Task: estimate the r2SCAN-D4//ωB97X-D3(BJ) result for the gas-phase dissociative ionization e⁻ + Ru(EtCp) → Ru + EtCp⁺ + 2 e⁻ (remark: not checked against measurements; an atom's spin-orbit lowering may be too small; a ground state's spin is unsure).
Answer: thermodynamic threshold (T = 0 K) 10.85 eV

Q: What does rev-vdW-DF2 give for the Mo(NH2)Cl4 adsorbate on the mixed molybdenum/nitrogen termination of beta-Mo2N(001)?
A: The minimum Mo(ads)-Mo(surf) bond distance is 2.91 angstrom, the d(Cl_ads–Mo_surf), shortest is 2.42 angstrom, the d(N_ads–Mo_surf), shortest is 2.12 angstrom, the largest Mo-Cl bond length inside the adsorbate is 2.48 angstrom, the d_Mo–N of the adsorbed species is 2.10 angstrom and the d_N–H of the adsorbed species is 1.03 angstrom.

Task: estimate the transition-state theory on ωB97M-V//r2SCAN+rVV10 result for tricarbonyl(cycloheptatriene)molybdenum adsorbed on a-SiO2 with an OH site density of 4.1 sites/nm² (1.45 nm² supercell) (remark: not checked against measurements; one patch of a glass that a learned potential made; the slab has a lower form).
Answer: Arrhenius parameter Ea of molecular desorption at 250 °C 1.04 eV, log10 of the first-order rate constant for molecular desorption in s⁻¹ at 150 °C 6.7, log10 of the first-order rate constant for molecular desorption in s⁻¹ at 250 °C 9.1, log10 of the first-order rate constant for molecular desorption in s⁻¹ at 350 °C 10.7 and log10 of the first-order rate constant for molecular desorption in s⁻¹ at 450 °C 11.9

Task: estimate the ωB97X-D3(BJ) result for gaseous [(AlF3)2]⁻ (doublet, rearranged, anion of: aluminium trifluoride dimer).
Answer: minimum Hirshfeld charge on a single Al atom 0.37 e, highest Hirshfeld charge on any Al atom 0.62 e, minimum Hirshfeld charge on a single F atom -0.36 e, highest Hirshfeld charge on any F atom -0.20 e, lowest Hirshfeld spin population on a single Al atom 0.03 and max. Hirshfeld spin on any one Al atom 0.82

Q: What does PBE0-D3(BJ)//ωB97X-D3(BJ) give for the gas-phase dissociative electron attachment e⁻ + SiHMe(OEt)2 → SiMe(OEt)2⁻ + H (remark: not checked against measurements)?
A: The thermodynamic threshold (T = 0 K) is 2.81 eV.

Q: What does rev-vdW-DF2//r2SCAN+rVV10 give for ZrCl4 adsorbed on a full inhibitor layer of butanethiol (bound by BuSH → C4H9* + S* + ½ H2; 2.7 per nm²), less one molecule per cell, on clean W(110) surface (1.48 nm² supercell) (remark: not checked against measurements)?
A: The energy change on adsorption of the intact molecule (negative if bound) is -2.31 eV.

Q: What does DD-r2SCAN give for the technetium interstitial in Si (ground-state structure at each charge state q)?
A: The ΔV_rel (q = -1, EF = EV) is 0.0 Å^3, the V_rel (q = -1, EF = CBM) is 2.7 Å^3, the formation energy shift per percent of tensile biaxial (001) strain, q = -1, at EF = EV is 0 meV/% and the ∂E_form/∂ε for [110] uniaxial loading with free lateral relaxation, tensile strain positive, charge -1, Fermi energy at the VBM is 0 meV/%.

Q: What does LAK + Landauer transport give for the Σ11 (554)/(-1-18)[1-10] asymmetric tilt grain boundary in fcc Cu (remark: the same calculation in r2SCAN missed its lab check; may depend on the cell's size; the boundary changed form in its last relaxation)?
A: The specific resistance is 0.158 fΩ m², the mean reflection coefficient for electrons arriving from the (554) grain is 14.8 %, the mean reflection coefficient for electrons arriving from the (-1-18) grain is 15.1 % and the G/A (Landauer) is 0.9497 ×10¹⁵ S/m².

Task: estimate the r2SCAN+rVV10//rev-vdW-DF2 result for the surface reaction MoO2I2(ads) + H(ads) → MoO2I(ads) + HI(ads) on Mo(110) (remark: this method puts whole depositions too far uphill; a bond is so stretched that an adsorbate may be little more than its pieces).
Answer: surface reaction energy ΔE, each adsorbate in its own cell 2.36 eV

Task: estimate the r2SCAN with HSE06 band edges result for a substitutional bismuth impurity at the hafnium site in monoclinic HfO2 (#14) (μi = μi(pure element) for every species) (remark: not checked against measurements).
Answer: ΔHf (EF = E_VBM + Eg/2) 8.35 eV and favoured charge state with the Fermi energy at the middle of the band gap -1 e

Q: What does r2SCAN+rVV10 give for tetragonal (P4mm) PbZr0.5Ti0.5O3(001) sandwiched between NiO2-terminated LaNiO3(001) electrodes under short-circuit conditions (17 cation planes thick, ending in PbO, ordered alloy, cubic perovskite LaNiO3 strained to fit the film, abrupt single-domain model, planes counted from the interface that the polarization points away from) (remark: not checked against measurements; the electrode is strained by up to 5.1%)?
A: The out-of-plane component of the cation–anion relative polar displacement for cation layer 7 is 0.41 angstrom, the out-of-plane component of the cation–anion relative polar displacement for cation layer 8 is 0.31 angstrom, the out-of-plane component of the cation–anion relative polar displacement for cation layer 9 is 0.41 angstrom, the out-of-plane component of the cation–anion relative polar displacement for cation layer 10 is 0.31 angstrom, the out-of-plane component of the cation–anion relative polar displacement for cation layer 11 is 0.41 angstrom and the out-of-plane component of the cation–anion relative polar displacement for cation layer 12 is 0.31 angstrom.

Q: What does r2SCAN ΔSCF give for a substitutional vanadium impurity at the tin site in rutile O2Sn (#136) (charge +1, atom: Sn with 6 O at 2.03 to 2.15 Å, 3.2 Å from the defect) (remark: such values missed their lab check, which had only other elements)?
A: The Sn 3d binding energy shift with respect to the pristine bulk is 0.52 eV, the Sn 3d BE shift due to initial-state effects, relative to the perfect lattice is 0.62 eV and the final-state term of the Sn 3d CLS (referenced to the defect-free bulk) is -0.10 eV.

Task: estimate the PBEsol ΔSCF on r2SCAN+rVV10 geometries result for a surface Al atom (bonded to 6 Ni and 2 Al, and to N of the adsorbate; 0.4 Å above the adsorbate-free surface's top heavy atom; one of 2 alike) beside intact adsorbed Ti(NMe2)4 on NiAl(110) (clean surface) (1.08 nm⁻² coverage) (remark: its lab check passed, but had no case like this).
Answer: Al 2p3/2 chemical shift referenced to the substrate's own Al 2p3/2 line 0.18 eV

Task: estimate the r2SCAN+rVV10 result for zinc blende GaN with Zn on 16.7% of the cation sites and Hf on 16.7% of the cation sites (stress-free, one quasi-random Ga32Zn8Hf8N48 cell).
Answer: Ga effective coordination number 4.0, mean bond length at Ga sites 1.952 angstrom, Hf effective coordination number 4.0, mean bond length at Hf sites 2.040 angstrom, Zn effective coordination number 3.9 and mean bond length at Zn sites 2.034 angstrom

Q: What does ωB97M-V//ωB97X-D3(BJ) give for the gas-phase protolysis WOCl4 + (CH3)2NNH2 → WO(CH3N(CH3)NH)Cl3 + HCl?
A: The κ_Eck at 100 °C for the highest-lying TS is 1, the κ_Eck at 200 °C for the highest-lying TS is 1, the κ_Eck at 300 °C for the highest-lying TS is 1 and the κ_Eck at 400 °C for the highest-lying TS is 1.

Task: estimate the r2SCAN-D4//ωB97X-D3(BJ) result for the gas-phase ligand exchange Rh(CH2CHCH2)(CO)2 + Al(CH3)3 → Rh(CH3)(CO)2 + Al(CH2CHCH2)(CH3)2 (remark: not checked against measurements).
Answer: TS enthalpy at 298 K relative to separated reactants (singlet pathway, step 1 of 2) 16.7 kJ mol⁻¹

Q: What does optB86b-vdW give for a 5-layer stack of BN in Ab Bc Ca Ac Ca stacking (atomic planes listed from the bottom, A/B/C for anions and a/b/c for cations) (remark: not checked against measurements)?
A: The absolute VBM position (referenced to the vacuum above) is -5.718 eV and the EC − E_vac,top is -1.761 eV.

Task: estimate the r2SCAN ΔSCF result for the hydrogen interstitial in N2OSi2 (#36) (charge +1, atom: N with 1 H at 1.04 Å and 3 Si at 1.83 to 1.85 Å, 1.0 Å from the defect) (remark: such values missed their lab check).
Answer: N 1s binding energy shift with respect to the pristine bulk 3.16 eV, N 1s BE shift due to initial-state effects, relative to the perfect lattice 3.02 eV and final-state term of the N 1s CLS (referenced to the defect-free bulk) 0.14 eV

Q: What does PBEsol on HSE06 geometries give for the titanium interstitial in GaN (charge +2, spin 1, about C3v symmetry, nucleus: Ga with 4 N at 1.93 to 2.00 Å, 3.94 Å from the atom with the most spin, mean of 3 alike)?
A: The CQ(⁶⁹Ga) is 15.1 MHz and the spin-up minus spin-down electron count in the atom's Voronoi cell is 0.002 electrons.

Task: estimate the rev-vdW-DF2 on r2SCAN+rVV10 geometries result for one NO molecule in hydrogenated amorphous carbon with 36 atomic percent hydrogen (simulated as C96H54) (bottleneck of one cell, d(center–nearest atom) = 1.7 Å in the unperturbed host, guest–host d_min = 1.81 Å for N···H) (remark: not checked against measurements; the glass is a bond-switching model; the search can miss sites where the gas takes an electron or reacts).
Answer: permeation barrier (highest point on the lowest-barrier path through the glass, relative to the free gas) 0.83 eV and diffusion barrier (highest point on the lowest-barrier path through the glass, relative to the lowest-energy site) 1.29 eV

Q: What does RPBE ΔSCF on r2SCAN+rVV10 geometries give for a surface Ti atom (bonded to 8 Si, and to N of the adsorbate; 0.1 Å below the adsorbate-free surface's top heavy atom) beside adsorbed atomic N on bare C54-TiSi2(001) (coverage 0.64 per nm²) (remark: its lab check passed, but had no case like this; the thin slab distorts; the surface is metastable, as it has a lower form; its calibration, in a metal, may not carry over)?
A: The Ti 2p3/2 core-level binding energy relative to EF (calibrated against one experimental peak) is 453.88 eV.

Task: estimate the LAK on r2SCAN geometries result for an O atom (bonded to 2 In, 1 Ga and 1 Zn; 2.95 Å from the defect) at an O vacancy (charge 0; the missing O was bonded to 2 In and 2 Ga; nearest metals In at 1.6 Å, Ga at 2.0 Å, Ga at 2.4 Å, In at 2.6 Å and Zn at 2.9 Å) in amorphous form of InGaZnO4 (remark: such values missed their lab check; a learned potential made the glass).
Answer: ¹⁷O quadrupole coupling constant (C_Q) 1.78 MHz

Q: What does HSE give for V_O near the interfaces of SiO2 on polar-terminated GaN (5.9 Å into amorphous SiO2 from interface 2 (N face, (000-1), of GaN), site bonded to 2 Si) (remark: one site in one model)?
A: The net magnetic moment (spin only) in charge state +1 is 1 Bohr magnetons, the R_min(Si-Si) across the vacancy (charge +1) is 5.69 angstrom and the Hirshfeld spin population of the most spin-polarized atom, Si, charge state +1 is 0.67 Bohr magnetons.

Task: estimate the r2SCAN+rVV10 result for a Pca2_1 Hf0.5Zr0.5O2 (010) slab in vacuum (2 cation layers) (polarization along c, alternating Hf and Zr planes, 2 O per 27 Å² cell on each surface replaced by 2 F each) (remark: the same calculation in HSE06 missed its lab check; it may have no barrier to the lower form; only metastable; the k-mesh can miss a band edge).
Answer: ionization energy from the bulk VBM averaged over both surfaces 9.95 eV